Computed values

V4Mo (R-3m), (0001) surface, 17.4 Å film; DFT-HSE06; DOS near EF (about ±0.2 eV): 1.083 states/eV per atom
(11-20) SnAuBa surface (P6₃/mmc, No. 194), d_slab = 7.0 Å; DFT-r2SCAN (remark: doubtful); DOS near EF (about ±0.2 eV): 1.019 states/eV per atom
(100) WSi₂C₃ surface (I-4m2, No. 119), d_slab = 7.8 Å; DFT (LDA); DOS near EF (about ±0.2 eV): 0.325 states/eV per atom
(10-10) LuMg₂ Laves phase surface, d_slab = 5.1 Å; DFT-PBEsol; DOS near EF (about ±0.2 eV): 1.182 states/eV per atom
(010) NiIrY₂ surface (Amm2, No. 38), d_slab = 3.9 Å; r2SCAN+rVV10; DOS near EF (about ±0.2 eV): 0.623 states/eV per atom
(10-10) PdRhIr surface (P-3m1, No. 164), d_slab = 9.4 Å; DFT-r2SCAN; DOS near EF (about ±0.2 eV): 1.377 states/eV per atom
(110) Ag₅Pt surface (P4/mmm, No. 123), d_slab = 6.0 Å; r2SCAN+SOC (remark: doubtful); DOS near EF (about ±0.2 eV): 0.426 states/eV per atom
(11-20) Ti₂NAs surface (R3m, No. 160), d_slab = 9.4 Å; DFT (LDA); DOS near EF (about ±0.2 eV): 0.486 states/eV per atom
(110) Zn₂ZrSc surface (Fm-3m, No. 225), d_slab = 9.3 Å; DFT-PBEsol; DOS near EF (about ±0.2 eV): 0.963 states/eV per atom
La2Fe2Al2C (C2/m), (010) surface, 10.5 Å film; HISS+SOC; DOS near EF (about ±0.2 eV): 0.419 states/eV per atom
(10-11) Rh₃W surface (P6₃/mmc, No. 194), d_slab = 9.6 Å; r2SCAN+SOC; DOS near EF (about ±0.2 eV): 0.973 states/eV per atom
Ag3ZnAl6 (P-3m1), (10-10) surface, 5.1 Å film; DFT-PBEsol; DOS near EF (about ±0.2 eV): 0.349 states/eV per atom
LaPd4Sn2 (P42/mnm), (100) surface, 4.0 Å film; DFT-r2SCAN; DOS near EF (about ±0.2 eV): 0.719 states/eV per atom
(110) AuMgCa₂ surface (P4/mmm, No. 123), d_slab = 10.2 Å; DFT-HSE06 (remark: doubtful); DOS near EF (about ±0.2 eV): 0.708 states/eV per atom
(100) AuPtHf₂ surface (P2₁/m, No. 11), d_slab = 10.2 Å; DFT (LDA) (remark: doubtful); DOS near EF (about ±0.2 eV): 0.669 states/eV per atom
Rh2CoAl3 (P4/mmm); LDA (VWN); DOS near EF (about ±0.2 eV): 0.336 states/eV per atom; highest spin moment of any atom: 0.000 μB
TiSiSb (P4/nmm); WC; DOS near EF (about ±0.2 eV): 0.461 states/eV per atom
(10-11) Zr₂Hf surface (P6/mmm, No. 191), d_slab = 10.0 Å; DFT-r2SCAN; DOS near EF (about ±0.2 eV): 1.298 states/eV per atom
(100) GaNi₇As₂ surface (I4/mmm, No. 139), d_slab = 7.2 Å; DFT-r2SCAN (remark: doubtful: the cells may differ in a second way, such as a distortion that only some of them made, so their differences needn't come from the stated change); DOS near EF (about ±0.2 eV): 0.859 states/eV per atom
La5PtZn4 (P4/mmm), (110) surface, 7.8 Å film; DFT-r2SCAN; DOS near EF (about ±0.2 eV): 0.828 states/eV per atom
(110) InY₃Mg₂ surface (P4/mmm, No. 123), d_slab = 8.0 Å; r2SCAN+D3(BJ)-ATM; DOS near EF (about ±0.2 eV): 1.024 states/eV per atom
(010) Y₆CSe₃S₂ surface (C2/m, No. 12), d_slab = 11.6 Å; DFT (LDA); DOS near EF (about ±0.2 eV): 0.579 states/eV per atom
(100) MoHfN surface (P4/nmm, No. 129), d_slab = 9.5 Å; DFT (LDA); DOS near EF (about ±0.2 eV): 0.628 states/eV per atom
Au3In (Pmmn), (001) surface, 5.1 Å film; DFT-PBEsol; DOS near EF (about ±0.2 eV): 0.370 states/eV per atom